{"compound": "TiZr2N", "space_group": "No. 71", "system": "using the HfZr2N cell parameters", "method": "HSE", "theoretical VBM–CBM gap [eV]": 0.00}